WC run on KLuW2O8 (KLuW) in C2/c, neutral V(Lu), 48-atom supercell, elemental reference states (remark: doubtful: it includes the strain energy of another functional's geometry) finished: formation energy = 14.8 eV
BEEF-vdW run on Ru4Al3B2 in P4/mmm, neutral V(B), 36-atom supercell, elemental reference states (remark: doubtful: it includes the strain energy of another functional's geometry) finished: formation energy = 1.4 eV
MS0 run on Cd3HgZn4S8 in Pm, neutral V(Cd) (site 1 of 3), 32-atom supercell, elemental reference states (remark: doubtful: it includes the strain energy of another functional's geometry) finished: formation energy = 3.8 eV
PBEsol run on BaPdP in P-6m2, neutral P vacancy, 24-atom cell, from the pure elements (remark: doubtful) finished: formation energy = 2.4 eV
vdW-DF-cx run on InHS in P-1, neutral V(In), 24-atom supercell, elemental reference states (remark: doubtful: it includes the strain energy of another functional's geometry) finished: formation energy = 2.5 eV
optB88-vdW run on TaWSSe3 in P-6m2, neutral V(Se) (site 3 of 3), 36-atom supercell, elemental reference states (remark: doubtful: it includes the strain energy of another functional's geometry) finished: formation energy = 3.1 eV
PET-OMat-S (machine-learned potential) run on ordered La4Si0.5Ge2.5 in I-4, neutral H(i), 28-atom supercell, elemental reference states finished: formation energy = -0.3 eV
r²SCAN+D3(BJ)-ATM run on Ag5In4 in P-1, neutral Ag-on-In antisite (next to 9 Ag and 3 In), 36-atom cell, In-rich (remark: doubtful: it includes the strain energy of another functional's geometry) finished: formation energy = 0.1 eV
MACE-MPA-0 (machine-learned potential) run on Na2Li2ZrO4 in C2/m, neutral V(Li), 27-atom supercell, elemental reference states finished: formation energy = 3.1 eV
WC run on Sr3LaTaAl3O12 in Amm2, neutral V(Sr) (site 1 of 2), 40-atom supercell, elemental reference states (remark: doubtful: it includes the strain energy of another functional's geometry) finished: formation energy = 9.2 eV
HSE06 run on Y8ZnP3Te4 in R-3m, neutral V(Te) (site 1 of 2), 32-atom supercell, elemental reference states (remark: doubtful: it includes the strain energy of another functional's geometry) finished: formation energy = 4.5 eV
r²SCAN+rVV10 run on Ta2Mo2S3Se5 in P3m1, neutral Ta(Mo) (site 2 of 2), 36-atom supercell, elemental reference states finished: formation energy = -0.4 eV
r²SCAN+SOC run on Ba2Zn4InGe3 in P-4m2, neutral N(i), 30-atom supercell, elemental reference states (remark: doubtful: it includes the strain energy of another functional's geometry) finished: formation energy = 0.8 eV
PBEsol run on Mn2CoAl3 in P4/mmm, neutral Co(Mn), 24-atom supercell, elemental reference states finished: formation energy = -0.2 eV
r²SCAN run on ordered Sn0.3125Ge0.25Si0.4375 in Pm, neutral V(Sn) (next to 1 Ge, 2 Si and 1 Sn), 32-atom supercell, elemental reference states finished: formation energy = 1.0 eV
LDA run on PdAg2F6 in P-31m, neutral Pd(Ag), 27-atom supercell, elemental reference states (remark: doubtful: it includes the strain energy of another functional's geometry) finished: formation energy = 1.2 eV
MACE-MPA-0 (machine-learned potential) run on Sc3Pd4Ag in R-3m, neutral V(Pd) (next to 3 Ag, 6 Pd and 5 Sc), 32-atom supercell, elemental reference states finished: formation energy = 1.5 eV
PBEsol run on K2Na2SSe in P4mm, neutral V(K) (13-fold site), 24-atom supercell, elemental reference states finished: formation energy = 3.0 eV
PET-OMat-S (machine-learned potential) run on In3GaP2Sb2 in Pm, neutral V(Sb) (next to 1 Ga and 3 In), 32-atom supercell, elemental reference states finished: formation energy = 0.7 eV
SevenNet-0 (machine-learned potential) run on Eu3B2O6 in R-3c, neutral V(B), 44-atom supercell, elemental reference states finished: formation energy = 1.0 eV
HSE06 run on YInGeS4 in P2_1, neutral Y(In), 28-atom supercell, elemental reference states (remark: doubtful: it includes the strain energy of another functional's geometry) finished: formation energy = -2.5 eV
MACE-MPA-0+D3(BJ) (machine-learned potential) run on Cd3ZnSn2O8 in Pm, neutral V(Sn) (site 2 of 2), 28-atom supercell, elemental reference states finished: formation energy = 10.8 eV
r²SCAN run on WCo3Ni4 in I4/mmm, neutral H(i), 32-atom supercell, elemental reference states finished: formation energy = 0.3 eV
PET-OMat-S (machine-learned potential) run on gamma′-trinickel aluminide, neutral V(Al), 32-atom simulation cell, Ni-rich chemical potentials finished: formation energy = 2.0 eV